DFT results

crystal  space group  system  theory  remark  isotropic ³¹P hyperfine coupling constant [MHz]  axial hyperfine parameter b of phosphorus-31 (with A∥ = a + 2b) [MHz]
zinc blende GaP  F-43m, no. 216  silicon–vacancy defect pair (Si(Ga)–V(Ga)), charge 0, spin 1, about Cs symmetry, nucleus: P with 4 Ga at 2.36 to 2.38 Å, 3.84 Å from the atom with the most spin, mean of 2 alike  DFT-HSE06  the isotropic part lacks core polarization  17.9  8.85
β-Si3N4  -  phosphorus–titanium defect pair (P(Si)–Ti(Si)), charge 0, spin 1/2, about C1 symmetry, nucleus: P with 4 N at 1.58 to 1.67 Å, part of the defect, 3.01 Å from the atom with the most spin  r2SCAN on HSE06 geometries  the isotropic part lacks core polarization  162  6.36
zinc-blende InP  F-43m  Si on In's site next to a vacancy of P, charge +1, spin 1/2, about Cs symmetry, nucleus: P with 4 In at 2.55 to 2.57 Å, 6.27 Å from the atom with the most spin  r2SCAN on HSE06 geometries  the isotropic part lacks core polarization  34.0  6.52